First-principles data

At the PBEsol+D3(BJ) level, C3H6N8O6 in P-1 (at 2 GPa) (remark: doubtful) shows a hole effective mass (harmonic mean over directions) of 4.279 m_e.

According to PBEsol+D3(BJ), Rb2SrF2I2 in I4/mmm (on the lattice of Rb2CaF2I2) has a hole effective mass (harmonic mean over directions) of 0.898 m_e.

According to r2SCAN, ordered Al₀.₈Ga₀.₂P in I4̄ (keeping the Al₄GaAs₅ lattice) has a hole effective mass (harmonic mean over directions) of 0.308 m_e, an arithmetic mean of the Voigt and Reuss shear moduli of 48.66 GPa, an E_Hill of 112.5 GPa, a single-crystal elastic constant C11 of 111.2 GPa and a single-crystal elastic constant C12 of 21.95 GPa.

At the r2SCAN+D4 level, InGa3Al3As7 in R3m shows a hole effective mass (harmonic mean over directions) of 0.249 m_e.

At the r2SCAN level, Al2TiO5 in Pnnm (at 5 GPa) (remark: doubtful) shows a hole effective mass (harmonic mean over directions) of 3.624 m_e.

According to PBEsol, Li6PO5I in F-43m (+1% biaxial strain in the (001) plane) (remark: doubtful) has a hole effective mass (harmonic mean over directions) of 2.935 m_e.

At the PBEsol level, Ag₂HfS₂Se in C2/m (ε_[010] = +2%, uniaxial) shows a hole effective mass (harmonic mean over directions) of 0.597 m_e, an energy relative to the unstrained structure of 1.536 meV/atom and an applied uniaxial stress (σ > 0 for tension) of 1.174 GPa.

According to r2SCAN, CuAl₃P₂Se₂ in P4̄m2 has a hole effective mass (harmonic mean over directions) of 0.669 m_e, an arithmetic mean of the Voigt and Reuss shear moduli of 39.34 GPa, an E_Hill of 101.6 GPa, a single-crystal elastic constant C11 of 146.7 GPa and a single-crystal elastic constant C12 of 36.29 GPa.

At the PBEsol level, Tl4MnHfF12 in R-3m (at 6 GPa) shows a hole effective mass (harmonic mean over directions) of 1.739 m_e and a largest on-site spin moment of 2.627 Bohr magnetons.

According to PBEsol+D3(BJ), Sr₃Al₂O₆ in I4/mmm has a hole effective mass (harmonic mean over directions) of 1.046 m_e.

At the mTASK level, CaB₂O₄ in I4/m shows a hole effective mass (harmonic mean over directions) of 1.940 m_e.

At the r2SCAN level, Hg₂Zn₂SeTe₃ in P4̄m2 (remark: doubtful: the gap is so narrow that the bands may be inverted) shows a hole effective mass (harmonic mean over directions) of 0.064 m_e.

At the r2SCAN level, Pb₂SnCdTe₄ in R3̄m shows a hole effective mass (harmonic mean over directions) of 0.243 m_e.

At the BEEF-vdW level, C₁₀H₁₆N₂Se₂ in P1̄ (under 1 GPa pressure) shows a hole effective mass (harmonic mean over directions) of 1.607 m_e.

At the r2SCAN level, HfTi₃Si₂C₆ in P3m1 shows a hole effective mass (harmonic mean over directions) of 1.718 m_e.

According to PBEsol, Mg2LaZnSb3 in P63/mmc has a hole effective mass (harmonic mean over directions) of 0.111 m_e.